Relaxed structures from a DFT study of these cases:
- a Ga vacancy with added 3 H near the interface of Si3N4 on the polar faces of Al0.25Ga0.75N
- a Ga vacancy near the interface of Si3N4 on the polar faces of Al0.25Ga0.75N

They can include metastable forms and reference structures, such as a clean host or a free molecule. Learned potentials proposed many of the starting structures, and made any amorphous part.

A periodic cell (Al20Ga54H24N146Si50), relaxed in r2SCAN:
294
Lattice="11.4786 0 0 -0.4415 11.4701 0 -0.3003 -0.2072 23.7841" pbc="T T T"
H 7.257 10.331 0.013
N 10.193 1.2 0.469
N 0.039 6.629 0.536
N 9.171 4.406 0.674
N 6.984 1.981 0.774
N 3.828 2.713 0.832
N 0.748 3.519 0.833
N 6.086 5.026 0.764
N 2.121 8.898 0.828
N 10.557 9.68 0.809
N 4.299 11.079 0.774
N 1.632 0.414 0.927
N 3.099 5.803 0.932
N 8.299 7.369 0.91
N 5.235 8.042 0.898
N 7.461 10.425 0.997
Ga 8.735 2.497 1.235
Al 0.404 1.675 1.346
Ga 10.136 7.856 1.322
Al 9.245 10.967 1.303
Ga 6.528 0.281 1.42
Ga 3.352 0.892 1.434
Ga 5.683 3.187 1.394
Ga 10.949 4.868 1.391
Ga 7.831 5.569 1.436
Al 4.759 6.269 1.442
Ga 1.792 7.049 1.364
Al 0.836 10.187 1.401
Ga 2.576 4.097 1.452
Ga 6.978 8.633 1.525
Ga 3.895 9.331 1.49
N 8.782 2.515 3.242
N 9.222 10.936 3.222
N 0.357 1.751 3.259
N 10.961 4.837 3.301
N 10.098 7.838 3.283
N 0.856 10.074 3.309
N 6.516 0.208 3.364
N 3.482 0.952 3.379
N 5.655 3.318 3.352
N 2.573 4.055 3.398
N 7.818 5.541 3.357
N 4.82 6.328 3.364
N 1.736 7.112 3.358
N 6.937 8.612 3.433
N 3.889 9.32 3.413
Ga 1.677 0.438 3.925
Ga 10.095 1.246 3.923
Ga 6.991 2.012 3.927
Ga 9.198 4.285 3.942
Al 3.039 5.828 3.92
Ga 10.547 9.648 3.92
Ga 7.443 10.432 3.949
Ga 3.896 2.749 3.986
Ga 0.804 3.511 3.959
Al 6.08 5.054 3.966
Ga -0.028 6.599 3.969
Ga 8.319 7.34 3.952
Al 5.207 8.079 4.007
Al 2.128 8.857 3.996
Ga 4.334 11.142 4.034
N 2.998 5.84 5.845
N 1.682 0.453 5.886
N 10.094 1.236 5.873
N 6.983 1.956 5.899
N 3.89 2.745 5.928
N 0.775 3.535 5.914
N 9.25 4.299 5.893
N 6.101 5.038 5.852
N -0.024 6.541 5.915
N 8.317 7.352 5.885
N 5.185 8.13 5.888
N 2.155 8.848 5.89
N 10.525 9.644 5.873
N 7.407 10.455 5.901
N 4.359 11.127 5.986
Ga 10.108 7.847 6.448
Al 6.537 0.211 6.527
Ga 8.757 2.5 6.504
Ga 5.662 3.255 6.529
Ga 2.569 4.049 6.519
Al 10.985 4.791 6.51
Ga 7.867 5.553 6.484
Ga 4.771 6.32 6.512
Al 1.722 7.098 6.486
Ga 6.97 8.644 6.49
Al 3.877 9.363 6.53
Ga 9.199 10.922 6.476
Ga 3.436 0.957 6.571
Ga 0.386 1.728 6.555
Ga 0.82 10.14 6.616
N 6.539 0.214 8.435
N 8.753 2.512 8.45
N 10.999 4.769 8.409
N 7.825 5.553 8.424
N 1.734 7.096 8.378
N 10.084 7.76 8.381
N 6.95 8.628 8.441
N 3.925 9.322 8.419
N 9.143 10.995 8.43
N 3.421 1.012 8.534
N 0.42 1.697 8.533
N 5.633 3.286 8.489
N 2.616 4.012 8.483
N 4.834 6.317 8.473
N 0.854 10.195 8.525
H 10.43 8.668 8.692
H 9.931 10.409 8.708
Ga 9.202 4.317 9.022
Al 6.108 5.032 9.045
Ga -0.001 6.558 9.018
Ga 8.29 7.351 9.011
Al 5.218 8.094 9.025
Ga 10.095 1.276 9.113
Ga 6.978 1.999 9.088
Al 3.899 2.759 9.1
Ga 0.854 3.505 9.129
Ga 3.028 5.823 9.086
Ga 2.102 8.897 9.111
Ga 7.412 10.403 9.095
Ga 4.296 11.131 9.056
Al 1.704 0.404 9.166
H 10.755 10.034 10.473
N 9.203 4.326 10.947
N 6.142 5.014 10.94
N -0.008 6.661 10.94
N 8.366 7.404 10.916
N 5.229 8.092 10.915
N 3.914 2.782 11.004
N 2.972 5.853 11.037
N 4.273 11.056 11.005
N 1.706 0.462 11.122
N 10.073 1.304 11.058
N 7.046 1.988 11.062
N 0.825 3.503 11.133
N 2.189 8.821 11.101
N 7.451 10.422 11.055
Ga 10.976 4.878 11.525
N 10.589 9.816 11.464
Ga 6.469 0.174 11.587
Al 8.79 2.595 11.577
Ga 5.682 3.244 11.632
Ga 7.873 5.635 11.579
Ga 4.792 6.28 11.555
Ga 10.116 7.912 11.605
Ga 6.995 8.606 11.568
Al 3.943 9.27 11.6
Ga 3.499 0.988 11.698
Al 0.363 1.714 11.661
Al 1.681 7.089 11.677
Ga 2.61 4.07 11.782
Ga 9.1 11.082 11.846
Ga 1.032 10.149 11.967
H 0.215 1.518 13.237
H 3.814 1.158 13.293
N 6.1 0.001 13.418
N 8.943 2.952 13.386
N 10.802 5.206 13.452
N 8.081 5.777 13.494
N 5.013 6.114 13.454
N 9.999 7.816 13.498
N 6.988 8.285 13.452
N 1.399 7.166 13.553
N 4.071 8.693 13.561
N 5.578 3.155 13.72
N 2.954 4.282 13.659
N 9.021 0.009 13.826
H 6.549 3.399 13.949
H -0.009 4.537 13.869
Si 9.154 4.573 13.932
N 1.619 9.846 13.86
Si 8.402 7.42 14.01
Si 5.497 7.621 14.045
H 4.274 9.629 13.952
Si -0.206 6.846 14.122
Si 4.558 4.662 14.21
H 0.443 2.653 14.296
Si 2.403 8.341 14.33
Si 5.57 1.341 14.423
H 9.321 10.987 14.381
Si 6.948 11.198 14.497
Si 8.823 1.742 14.579
N 0.552 3.391 15.005
N 7.241 1.398 15.14
Si 2.175 3.902 15.121
Si 0.906 10.609 15.137
N 1.522 0.812 15.384
N 10.674 10.648 15.54
N 9.205 4.326 15.6
N 3.373 2.739 15.706
N 8.469 7.863 15.716
N 4.65 0.458 15.769
N 10.089 1.842 15.774
N 5.693 7.658 15.758
N 6.588 10.182 15.793
N 4.71 4.839 15.944
N -0.38 6.795 15.873
Si 10.618 3.462 16.029
N 2.812 8.043 16.018
Si -0.106 0.812 16.142
Si 3.023 1.181 16.148
H 9.04 5.116 16.209
N 1.951 5.255 16.248
Si 7.039 8.593 16.298
Si 4.541 3.348 16.838
Si 9.808 7.587 16.753
Si 4.378 7.929 16.756
N 1.286 10.026 16.771
Si 5.265 10.867 16.782
H 6.419 2.061 16.919
Si 0.502 5.753 17.009
Si 3.445 5.397 17.055
Si -0.368 10.202 17.164
N 4.247 9.576 17.394
N 11.073 4.211 17.471
Si 2.512 9.163 17.464
N 5.697 2.365 17.579
H 6.812 6.047 17.69
N 2.595 1.355 17.794
N 10.298 8.918 17.8
N -0.15 0.321 17.866
N 9.399 6.435 17.944
N 6.854 0.124 18.034
N 4.06 6.701 17.957
N 7.085 8.769 18.011
N 3.494 4.006 18.053
H 2.038 0.618 18.199
N 0.607 6.747 18.446
H 8.742 2.14 18.508
Si 7.928 5.993 18.649
Si 7.37 10.362 18.739
Si 2.669 2.736 18.794
Si 10.06 3.887 18.91
Si 5.916 1.28 19.011
N 9.639 2.207 18.983
N 8.353 4.429 19.196
Si 10.568 6.512 19.228
N 2.11 8.846 19.198
Si 10.357 0.687 19.282
N 8.976 10.672 19.366
Si 10.108 9.296 19.504
Si 6.5 8.126 19.575
Si 4.275 6.278 19.68
N 4.977 -0.06 19.811
N 1.293 3.028 19.821
Si 1.606 7.266 19.801
N 10.928 4.978 19.934
N 3.807 2.307 19.983
N 5.424 4.904 20.02
N 2.565 5.858 20.132
N 7.498 6.862 20.102
N 4.893 7.924 20.13
N 6.398 2.479 20.231
N 9.9 7.77 20.175
N 6.637 9.755 20.176
Si 7.108 4.047 20.294
N 2.14 0.319 20.364
Si 1.717 10.063 20.44
Si 1.123 4.653 20.47
N -0.029 9.889 20.457
Si 4.892 3.372 20.613
Si 3.772 0.745 20.651
Si 4.78 9.739 20.66
Si 1.125 1.596 20.908
N 10.985 0.935 20.998
H -0.388 10.704 20.971
Si 8.694 7.373 21.325
N 0.705 7.368 21.419
H 0.165 8.233 21.378
N 3.136 9.878 21.533
Si 7.259 10.095 21.774
N 8.364 0.285 22.011
N 7.345 4.323 22.033
N 0.773 4.829 22.183
N 9.545 6.029 22.215
N 8.206 8.748 22.175
H 7.56 0.829 22.347
N 4.07 0.944 22.329
N 4.505 3.649 22.268
N 5.529 10.15 22.263
Si 9.804 1.257 22.374
N 1.666 2.297 22.392
N 10.105 3.037 22.374
H 5.47 6.143 22.392
Si -0.164 6.241 22.502
Si 8.955 4.404 22.685
Si 5.761 4.752 22.795
Si 4.046 10.829 22.811
Si 3.42 2.414 22.896
Si 0.368 3.349 22.895
H 1.9 8.671 23.59
H 10.202 9.448 23.569
H 7.943 7.318 23.683
H 4.958 7.892 23.661

A periodic cell (Al20Ga54H24N146Si50, charge +2), relaxed in r2SCAN:
294
Lattice="11.4786 0 0 -0.4415 11.4701 0 -0.3003 -0.2072 23.7841" pbc="T T T"
H 7.225 10.332 0.004
N 10.192 1.206 0.459
N 0.035 6.637 0.53
N 9.169 4.411 0.669
N 6.983 1.988 0.78
N 3.827 2.724 0.827
N 0.741 3.528 0.829
N 6.082 5.035 0.755
N 2.12 8.908 0.815
N 10.556 9.687 0.792
N 4.299 11.089 0.773
N 1.633 0.429 0.947
N 3.089 5.813 0.947
N 8.293 7.375 0.9
N 5.232 8.05 0.883
N 7.455 10.43 0.982
Ga 8.738 2.507 1.232
Al 0.387 1.693 1.345
Ga 10.125 7.867 1.315
Al 9.237 10.969 1.287
Ga 6.531 0.281 1.421
Ga 3.367 0.903 1.433
Ga 5.681 3.203 1.391
Ga 2.564 4.092 1.446
Ga 10.941 4.881 1.389
Ga 7.83 5.578 1.432
Al 4.769 6.284 1.436
Ga 1.773 7.069 1.363
Al 0.828 10.185 1.391
Ga 6.976 8.639 1.521
Ga 3.895 9.336 1.481
N 0.349 1.765 3.25
N 8.778 2.523 3.229
N 9.216 10.943 3.2
N 5.658 3.329 3.34
N 10.952 4.856 3.293
N 7.813 5.552 3.349
N 1.731 7.123 3.348
N 10.091 7.851 3.272
N 0.852 10.089 3.299
N 6.521 0.218 3.358
N 3.484 0.965 3.371
N 2.569 4.075 3.384
N 4.81 6.338 3.352
N 6.932 8.621 3.425
N 3.888 9.33 3.401
Ga 1.675 0.459 3.901
Ga 10.082 1.244 3.913
Ga 6.99 2.021 3.927
Ga 0.793 3.534 3.941
Ga 9.19 4.294 3.936
Al 3.033 5.844 3.922
Ga 8.311 7.35 3.948
Ga 10.532 9.661 3.903
Ga 3.898 2.77 3.966
Al 6.077 5.066 3.958
Ga -0.041 6.618 3.965
Al 5.205 8.091 4.002
Al 2.131 8.869 3.976
Ga 7.448 10.438 3.952
Ga 4.341 11.148 4.019
N 6.09 5.055 5.842
N 2.986 5.864 5.843
N 1.686 0.482 5.867
N 10.079 1.237 5.852
N 6.977 1.966 5.893
N 3.889 2.775 5.901
N 0.767 3.571 5.887
N 9.24 4.308 5.883
N -0.036 6.571 5.913
N 8.307 7.364 5.879
N 5.174 8.142 5.882
N 2.153 8.867 5.877
N 10.525 9.659 5.856
N 7.41 10.459 5.893
N 4.364 11.134 5.967
Ga 10.088 7.872 6.45
Al 6.546 0.216 6.524
Ga 3.463 0.984 6.512
Ga 0.355 1.767 6.498
Ga 8.755 2.502 6.503
Ga 5.663 3.271 6.518
Ga 2.559 4.067 6.5
Al 10.968 4.819 6.495
Ga 7.858 5.562 6.474
Ga 4.766 6.335 6.507
Al 1.708 7.117 6.481
Ga 6.962 8.659 6.489
Al 3.878 9.377 6.518
Ga 0.818 10.16 6.49
Ga 9.2 10.924 6.548
N 6.52 0.218 8.431
N 8.75 2.519 8.444
N 10.973 4.823 8.396
N 7.803 5.55 8.414
N 1.713 7.129 8.384
N 10.035 7.806 8.385
N 6.92 8.641 8.438
N 3.89 9.342 8.42
N 9.155 10.968 8.441
N 3.452 1.043 8.467
N 0.382 1.763 8.451
N 5.626 3.298 8.478
N 2.603 4.027 8.465
N 4.818 6.333 8.472
N 0.927 10.269 8.47
H 10.147 8.766 8.718
H -0.018 10.106 8.827
Al 1.729 0.587 9.009
Ga 9.186 4.318 9.009
Al 6.093 5.039 9.035
Ga -0.042 6.613 9.012
Ga 8.243 7.347 8.991
Al 5.204 8.112 9.026
Ga 4.304 11.15 9.049
Ga 10.081 1.204 9.084
Ga 6.978 1.999 9.068
Al 3.901 2.781 9.076
Ga 0.821 3.554 9.089
Ga 3.018 5.829 9.067
Ga 2.132 8.882 9.141
Ga 7.462 10.422 9.078
N 1.664 0.688 10.901
N 9.181 4.327 10.943
N 6.125 5.008 10.938
N -0.025 6.676 10.937
N 8.328 7.397 10.903
N 5.201 8.101 10.924
N 10.061 1.319 11.04
N 3.893 2.76 10.989
N 2.985 5.825 11.028
N 4.247 11.052 10.999
H 0.777 11.249 11.048
N 7.027 1.987 11.051
N 0.806 3.568 11.1
N 2.164 8.783 11.135
N 7.45 10.427 11.056
Ga 10.941 4.903 11.501
Ga 4.795 6.282 11.547
Ga 6.466 0.173 11.579
Al 0.304 1.821 11.616
Al 8.77 2.584 11.562
Ga 5.662 3.228 11.602
Ga 7.855 5.629 11.565
Ga 10.064 7.931 11.556
Ga 6.98 8.623 11.558
Al 3.922 9.277 11.624
N 10.6 9.791 11.558
Ga 3.458 0.96 11.682
Al 1.688 7.008 11.655
Ga 2.608 4.048 11.759
Ga 9.165 11.042 11.777
Ga 0.819 9.585 12.283
H 0.308 1.544 13.188
H 3.51 1.052 13.253
N 6.095 0.04 13.425
N 8.936 2.938 13.382
N 10.797 5.182 13.443
N 8.072 5.769 13.495
N 5.02 6.101 13.457
N 1.385 7.17 13.536
N 9.981 7.742 13.475
N 6.981 8.281 13.451
N 4.068 8.668 13.59
N 5.572 3.131 13.737
N 2.964 4.285 13.665
N 9.021 0.012 13.825
H -0.018 4.499 13.84
H 6.553 3.382 13.919
Si 9.148 4.553 13.93
Si 8.383 7.415 14.018
H 4.259 9.602 13.992
N 1.646 9.775 13.975
Si -0.219 6.801 14.125
Si 5.503 7.614 14.056
Si 4.58 4.646 14.223
H 0.463 2.646 14.302
Si 2.435 8.276 14.394
H 9.32 10.971 14.351
Si 5.654 1.362 14.477
Si 6.961 11.187 14.487
Si 8.851 1.719 14.571
N 0.557 3.392 15.007
Si 2.166 3.917 15.135
N 7.276 1.391 15.172
Si 0.922 10.595 15.205
N 1.533 0.8 15.396
N 9.211 4.323 15.6
N 10.693 10.63 15.569
N 3.361 2.762 15.717
N 8.476 7.87 15.716
N 4.669 0.486 15.774
N 10.107 1.836 15.772
N 5.704 7.647 15.768
N 6.583 10.177 15.786
N -0.374 6.792 15.876
Si 10.621 3.457 16.033
N 4.72 4.843 15.952
Si 3.035 1.186 16.142
N 2.825 8.001 16.065
Si -0.102 0.801 16.156
H 9.039 5.113 16.208
N 1.956 5.264 16.257
Si 7.044 8.595 16.303
Si 9.812 7.589 16.759
Si 4.404 7.919 16.785
N 1.303 10.025 16.826
Si 5.277 10.872 16.785
H 6.449 2.088 16.948
Si 4.553 3.357 16.85
Si 0.499 5.75 17.021
Si 3.453 5.407 17.065
Si -0.359 10.2 17.201
N 4.252 9.576 17.388
N 11.079 4.208 17.476
Si 2.526 9.15 17.502
N 5.7 2.368 17.589
H 6.82 6.041 17.689
N 2.605 1.359 17.789
N 10.303 8.91 17.816
N -0.141 0.324 17.883
N 9.407 6.434 17.948
N 6.853 0.122 18.037
N 4.084 6.693 17.979
N 7.085 8.769 18.014
N 3.495 4.007 18.055
H 2.024 0.627 18.173
H 8.734 2.141 18.532
N 0.615 6.743 18.457
Si 7.934 5.989 18.649
Si 7.372 10.362 18.745
Si 2.675 2.732 18.799
Si 10.062 3.882 18.914
Si 5.912 1.272 19.021
N 9.641 2.205 18.987
N 8.362 4.428 19.201
Si 10.572 6.514 19.236
N 2.126 8.832 19.221
Si 10.357 0.687 19.293
N 8.978 10.671 19.369
Si 10.106 9.296 19.516
Si 6.506 8.128 19.581
Si 4.288 6.274 19.698
N 4.98 -0.071 19.815
N 1.307 3.024 19.83
Si 1.615 7.258 19.817
N 10.944 4.976 19.934
N 3.828 2.296 19.968
N 5.434 4.898 20.018
N 2.575 5.85 20.141
N 7.506 6.863 20.102
N 4.901 7.922 20.143
N 6.408 2.474 20.233
N 9.901 7.767 20.186
N 6.641 9.755 20.18
Si 7.118 4.043 20.297
N 2.143 0.315 20.36
Si 1.141 4.649 20.479
N -0.025 9.883 20.465
Si 1.721 10.059 20.452
Si 4.901 3.367 20.615
Si 3.775 0.739 20.651
Si 4.786 9.733 20.671
Si 1.126 1.588 20.911
N 10.988 0.93 21.003
H -0.385 10.7 20.978
Si 8.693 7.37 21.335
N 0.704 7.364 21.418
H 0.174 8.236 21.384
N 3.139 9.878 21.543
Si 7.264 10.098 21.777
N 8.364 0.29 22.002
N 7.345 4.324 22.032
N 0.78 4.828 22.187
N 9.549 6.023 22.209
N 8.21 8.749 22.177
H 7.554 0.839 22.315
N 4.073 0.948 22.327
N 4.501 3.652 22.264
N 5.533 10.153 22.267
Si 9.801 1.26 22.373
N 1.662 2.289 22.398
N 10.105 3.039 22.364
H 5.465 6.147 22.379
Si -0.164 6.239 22.505
Si 8.954 4.403 22.684
Si 5.761 4.759 22.789
Si 4.051 10.835 22.814
Si 3.42 2.416 22.895
Si 0.362 3.348 22.892
H 4.961 7.904 23.647
H 1.9 8.677 23.578
H 10.199 9.45 23.552
H 7.932 7.329 23.674

A periodic cell (Al20Ga54H24N146Si50), relaxed in r2SCAN:
294
Lattice="11.4786 0 0 -0.4415 11.4701 0 -0.3003 -0.2072 23.7841" pbc="T T T"
H 7.26 10.327 0.011
N 10.196 1.201 0.468
N 0.042 6.63 0.534
N 9.174 4.408 0.676
N 6.989 1.983 0.773
N 3.832 2.716 0.832
N 0.749 3.522 0.834
N 6.09 5.027 0.764
N 2.125 8.898 0.828
N 10.561 9.681 0.808
N 4.303 11.081 0.772
N 1.635 0.417 0.937
N 3.102 5.803 0.931
N 8.302 7.369 0.907
N 5.241 8.04 0.895
N 7.465 10.425 0.995
Ga 8.738 2.5 1.237
Al 0.404 1.679 1.346
Ga 10.139 7.857 1.321
Al 9.247 10.968 1.302
Ga 6.534 0.282 1.417
Ga 3.358 0.894 1.431
Ga 5.688 3.189 1.395
Ga 10.95 4.872 1.396
Ga 7.835 5.572 1.441
Al 4.762 6.268 1.443
Ga 1.793 7.047 1.364
Al 0.839 10.187 1.401
Ga 2.578 4.098 1.452
Ga 6.984 8.631 1.525
Ga 3.902 9.329 1.483
N 8.787 2.517 3.244
N 9.224 10.938 3.22
N 0.356 1.756 3.26
N 10.963 4.844 3.305
N 10.102 7.84 3.277
N 0.862 10.074 3.312
N 6.522 0.21 3.362
N 3.49 0.955 3.376
N 5.661 3.321 3.352
N 2.574 4.055 3.399
N 7.824 5.545 3.36
N 4.823 6.327 3.363
N 1.738 7.109 3.356
N 6.944 8.611 3.431
N 3.899 9.319 3.407
Ga 1.683 0.447 3.903
Ga 10.095 1.245 3.926
Ga 6.996 2.014 3.928
Ga 9.201 4.289 3.95
Al 3.041 5.827 3.92
Ga 10.545 9.643 3.915
Ga 7.446 10.43 3.948
Ga 3.902 2.754 3.983
Ga 0.802 3.518 3.962
Al 6.088 5.057 3.969
Ga -0.032 6.608 3.985
Ga 8.331 7.343 3.966
Al 5.217 8.076 4.004
Al 2.141 8.849 3.978
Ga 4.341 11.142 4.025
N 3 5.84 5.845
N 1.694 0.464 5.876
N 10.095 1.232 5.878
N 6.988 1.957 5.9
N 3.895 2.748 5.927
N 0.773 3.539 5.918
N 9.253 4.301 5.899
N 6.106 5.041 5.854
N -0.022 6.553 5.923
N 8.328 7.361 5.891
N 5.192 8.126 5.884
N 2.173 8.844 5.878
N 10.536 9.652 5.867
N 7.408 10.453 5.898
N 4.365 11.127 5.979
Al 6.542 0.212 6.522
Ga 8.762 2.503 6.51
Ga 5.67 3.261 6.53
Ga 2.567 4.049 6.519
Al 10.985 4.807 6.524
Ga 7.874 5.565 6.499
Ga 4.774 6.316 6.513
Al 1.719 7.091 6.486
Ga 6.98 8.638 6.498
Al 3.898 9.359 6.516
Ga 0.84 10.139 6.487
Ga 9.199 10.916 6.479
Ga 3.451 0.963 6.556
Ga 0.382 1.733 6.551
Ga 10.11 7.865 6.557
N 6.523 0.219 8.431
N 11.001 4.779 8.42
N 7.817 5.545 8.432
N 1.73 7.092 8.379
N 10.096 7.881 8.439
N 6.945 8.621 8.445
N 3.938 9.324 8.41
N 9.124 10.955 8.435
N 3.413 0.994 8.524
N 0.414 1.684 8.53
N 8.763 2.489 8.456
N 5.628 3.279 8.49
N 2.61 3.998 8.481
N 4.824 6.309 8.474
N 0.94 10.19 8.469
H 0.049 9.746 8.711
H 9.716 10.163 8.699
Ga 9.203 4.318 9.018
Al 6.108 5.031 9.046
Ga -0.073 6.644 9.009
Ga 8.364 7.373 8.997
Al 5.234 8.079 9.025
Ga 10.093 1.232 9.121
Ga 6.98 2 9.088
Al 3.897 2.753 9.098
Ga 0.837 3.516 9.128
Ga 3.015 5.807 9.086
Ga 2.193 8.825 9.119
Ga 7.379 10.397 9.092
Ga 4.304 11.132 9.062
Al 1.716 0.459 9.178
H 10.655 10.02 10.49
N 9.197 4.319 10.947
N 6.13 5.004 10.943
N -0.013 6.656 10.946
N 8.35 7.392 10.919
N 5.216 8.087 10.915
N 3.904 2.768 11
N 2.964 5.844 11.037
N 4.264 11.05 11.007
N 1.687 0.448 11.101
N 10.064 1.291 11.063
N 7.039 1.984 11.063
N 0.817 3.493 11.134
N 2.183 8.817 11.092
N 7.435 10.419 11.058
Ga 10.97 4.878 11.514
N 10.57 9.812 11.487
Ga 6.459 0.175 11.593
Al 8.785 2.591 11.574
Ga 5.671 3.236 11.627
Ga 7.865 5.63 11.573
Ga 4.784 6.272 11.555
Ga 10.101 7.9 11.59
Ga 6.99 8.594 11.562
Al 3.94 9.266 11.609
Ga 3.482 0.978 11.707
Al 0.351 1.708 11.661
Al 1.669 7.075 11.677
Ga 2.602 4.061 11.781
Ga 9.078 11.078 11.863
Ga 1.013 10.14 11.966
H 0.225 1.497 13.237
H 3.714 1.125 13.288
N 6.094 0.024 13.427
N 8.94 2.945 13.385
N 10.797 5.201 13.448
N 8.073 5.77 13.494
N 5.007 6.113 13.455
N 9.992 7.809 13.494
N 6.982 8.284 13.452
N 1.396 7.163 13.552
N 4.065 8.693 13.561
N 5.573 3.148 13.727
N 2.952 4.279 13.657
N 9.016 0.006 13.833
H 6.546 3.4 13.94
H -0.013 4.532 13.863
Si 9.15 4.569 13.928
N 1.611 9.842 13.853
Si 8.398 7.414 14.005
Si 5.494 7.619 14.045
H 4.266 9.627 13.958
Si -0.214 6.842 14.116
Si 4.554 4.661 14.212
H 0.445 2.649 14.298
Si 2.397 8.336 14.33
H 9.317 10.981 14.388
Si 5.597 1.356 14.454
Si 6.945 11.197 14.502
Si 8.829 1.741 14.583
N 0.553 3.388 15.005
Si 2.173 3.901 15.12
Si 0.903 10.608 15.133
N 7.252 1.398 15.16
N 1.524 0.811 15.386
N 10.673 10.65 15.538
N 9.203 4.321 15.598
N 3.373 2.741 15.708
N 8.465 7.86 15.714
N 4.655 0.467 15.776
N 10.093 1.841 15.777
N 5.689 7.657 15.758
N 6.584 10.181 15.795
N 4.708 4.841 15.945
N -0.383 6.794 15.87
Si 10.618 3.463 16.028
N 2.809 8.043 16.017
Si -0.102 0.813 16.144
Si 3.024 1.183 16.149
H 9.034 5.112 16.205
N 1.949 5.256 16.247
Si 7.036 8.591 16.297
Si 9.805 7.585 16.75
Si 4.54 3.351 16.842
Si 4.375 7.929 16.756
N 1.283 10.023 16.767
Si 5.264 10.867 16.787
H 6.425 2.073 16.93
Si 0.5 5.755 17.007
Si 3.442 5.399 17.055
Si -0.371 10.201 17.162
N 4.243 9.577 17.392
N 11.073 4.212 17.47
Si 2.509 9.163 17.463
N 5.697 2.372 17.585
H 6.811 6.047 17.691
N 2.593 1.356 17.795
N 10.295 8.917 17.797
N -0.149 0.319 17.867
N 9.398 6.435 17.943
N 6.853 0.124 18.035
N 4.056 6.702 17.957
N 7.082 8.769 18.01
N 3.491 4.009 18.055
H 2.035 0.62 18.2
N 0.607 6.749 18.444
H 8.742 2.141 18.509
Si 7.927 5.993 18.649
Si 7.37 10.362 18.738
Si 2.669 2.738 18.796
Si 10.06 3.887 18.909
Si 5.915 1.281 19.013
N 9.64 2.207 18.982
N 8.353 4.429 19.196
Si 10.567 6.513 19.226
N 2.108 8.847 19.197
Si 10.358 0.686 19.282
N 8.976 10.672 19.364
Si 10.108 9.296 19.501
Si 6.5 8.126 19.575
Si 4.274 6.278 19.679
N 4.976 -0.06 19.811
N 1.293 3.028 19.822
Si 1.605 7.267 19.8
N 10.928 4.979 19.933
N 3.808 2.308 19.983
N 5.424 4.905 20.019
N 2.564 5.859 20.132
N 7.498 6.863 20.102
N 4.893 7.925 20.129
N 6.399 2.479 20.234
N 9.901 7.77 20.174
N 6.637 9.755 20.175
Si 7.109 4.048 20.295
N 2.14 0.32 20.365
Si 1.717 10.064 20.439
Si 1.123 4.654 20.47
N -0.029 9.889 20.455
Si 4.893 3.373 20.614
Si 3.772 0.745 20.651
Si 4.781 9.739 20.659
Si 1.125 1.597 20.909
N 10.985 0.936 20.999
H -0.389 10.704 20.969
Si 8.695 7.374 21.324
N 0.706 7.37 21.418
H 0.164 8.234 21.377
N 3.137 9.879 21.532
Si 7.261 10.097 21.772
N 8.365 0.286 22.01
N 7.347 4.324 22.034
N 0.773 4.83 22.183
N 9.546 6.03 22.215
N 8.208 8.75 22.174
H 7.56 0.831 22.347
N 4.071 0.945 22.329
N 4.506 3.651 22.269
N 5.53 10.152 22.262
Si 9.804 1.259 22.374
N 1.666 2.298 22.394
N 10.107 3.038 22.374
H 5.473 6.144 22.392
Si -0.163 6.242 22.502
Si 8.957 4.406 22.687
Si 5.764 4.753 22.797
Si 4.048 10.831 22.81
Si 3.421 2.416 22.896
Si 0.368 3.351 22.896
H 1.901 8.67 23.59
H 10.208 9.451 23.568
H 7.945 7.315 23.68
H 4.966 7.887 23.658
